{"compound": "tetragonal ditantalum silicide", "space_group": "I4/mcm, No. 140", "system": "Rh incorporated on the Ta sublattice, 1 in 16", "method": "optB88-vdW", "density of states within about 0.4 eV of the Fermi level [states/eV per atom]": 0.587}
{"compound": "tetragonal Ba2PdAg3Sb4", "space_group": "P-4m2, No. 115", "method": "r²SCAN", "density of states within about 0.4 eV of the Fermi level [states/eV per atom]": 0.410}
{"compound": "BaGeAs2", "space_group": "I-42d", "method": "PET-MAD-S 1.6 (machine-learned potential)", "shear modulus (Hill average) [GPa]": 19.76, "Young's modulus (Hill average) [GPa]": 51.56, "elastic constant C11 [GPa]": 95.60, "elastic constant C12 [GPa]": 43.32, "elastic constant C13 [GPa]": 28.12, "elastic constant C33 [GPa]": 44.13}
{"compound": "Ga2SnI6", "space_group": "R3", "method": "rVV10", "hole mass (harmonic mean over directions) [m_e]": 1.678, "shear modulus (Hill average) [GPa]": 6.62, "Young's modulus (Hill average) [GPa]": 17.13, "elastic constant C11 [GPa]": 27.16, "elastic constant C12 [GPa]": 9.38}
{"compound": "Ru2Co3", "space_group": "C2/m", "system": "(100) surface, 3.6 Å film", "method": "r²SCAN", "work function [eV]": 4.51}
{"compound": "monoclinic HfTa4Nb2C7", "space_group": "C2/m, No. 12", "system": "neutral C vacancy (next to 2 Hf, 1 Nb and 3 Ta), 28-atom cell", "method": "GGA-PBEsol", "density of states within about 0.4 eV of the Fermi level [states/eV per atom]": 0.332}
{"compound": "triclinic La6P3As2Bi", "space_group": "P-1, No. 2", "system": "neutral As interstitial, 36-atom cell", "method": "HSE", "calculated gap between filled and empty levels [eV]": 0.000}
{"compound": "hexagonal ScPd6Sn2(10-10) slab", "space_group": "P-62m, No. 189", "system": "19.4 Å film", "method": "HSE12s", "density of states within about 0.2 eV of the Fermi level [states/eV per atom]": 0.246}
{"compound": "orthorhombic Ir2Co3PtAl2", "space_group": "Pmmm, No. 47", "method": "SOGGA", "density of states within about 0.4 eV of the Fermi level [states/eV per atom]": 1.181, "spin polarisation near the Fermi level [%]": -27.00, "largest spin moment on one atom [μB]": 1.546}
{"compound": "FeB-type titanium monosilicide", "space_group": "Pnma, No. 62", "system": "Mg incorporated on the Si sublattice, 6.25% Mg", "method": "r²SCAN+D3(BJ)-ATM", "density of states within about 0.4 eV of the Fermi level [states/eV per atom]": 0.438}
{"compound": "trigonal TiNb2Ru3(11-20) slab", "space_group": "P-3m1, No. 164", "system": "4.4 Å film", "method": "r²SCAN", "mean distance to the nearest neighbour [Å]": 2.551, "distance between the film's outermost nuclei [Å]": 2.205, "shortest distance between two atoms [Å]": 2.547}
{"compound": "PtCu3", "space_group": "Pm-3m", "system": "(111) surface, 8.5 Å film", "method": "AM05", "surface energy [J/m²]": 1.99}
{"compound": "Mg3CdHgSeTe4", "space_group": "P1", "method": "GGA-PBEsol", "hole mass (harmonic mean over directions) [m_e]": 0.309, "shear modulus (Hill average) [GPa]": 13.00, "Young's modulus (Hill average) [GPa]": 35.21, "highest zone-centre vibration of the computed cell [cm⁻¹]": 274.9, "energy of mixing from Cd4HgSeTe4 and Mg4HgSeTe4 in the I-4 structure [meV/atom]": 1.006, "Poisson's ratio (Hill average)": 0.354}
{"compound": "tetragonal Ir4Rh5Ni(110) slab", "space_group": "P4/mmm, No. 123", "system": "3.8 Å film", "method": "GGA-PBEsol", "work function [eV]": 5.53}
{"compound": "cubic Y4IrIn", "space_group": "F-43m, No. 216", "system": "Ru incorporated on the Ir sublattice, 1 in 4", "method": "GGA-PBEsol", "density of states within about 0.4 eV of the Fermi level [states/eV per atom]": 0.833}
{"compound": "trigonal In2Al4N5As", "space_group": "P3m1, No. 156", "system": "Er incorporated on the In sublattice (site 2 of 2), 1 in 8", "method": "MS-PBEl", "remark": "doubtful", "net spin moment of the cell [μB]": 2.875, "largest spin moment on one atom [μB]": 2.753}